HISS run on interstitial-type O defect near the boundary of a SiO2 layer on Si3N4, site in a-SiO2 at 3.0 Å from interface no. 1, coordinated by 2 Si in the 0 state and by 2 Si in the -2 state (remark: one site in one model; the defect moves or rebonds away from this site; not converged with the cell's size; the same calculation in HSE06 missed its lab check) finished: (0/-2) charge transition level above the VBM of amorphous Si3N4 = 2.18 eV